Computed values

According to rev-vdW-DF2, the reaction Ni(CO)2* → Ni(CO)* + CO* on Ni/Si-terminated NiSi(010) (axes b < a < c) has a Ni–C distance in the transition state, breaking bond of 2.40 Å, a ν‡ (magnitude of the imaginary frequency, fixed slab) of 50 1/cm, a transition-state net Bader charge of the adsorbate of -0.39 e and a ΔE_ZPE‡ for the forward reaction of -0.01 eV.
At the B3LYP-D4/C-PCM with no outer waters level, aqueous [Ti(C6H5O7)(OH)3]²⁻ (distorted octahedral, singlet, ligand bound by 1 alcohol O and 2 carboxyl O, protonated at carboxyl O; ligand, in any protonation state: citrate) shows an O-H bond distance (most positive H) of 0.968 Å, a ZPVE of 409.6 kJ/mol and a CN of Ti of 6.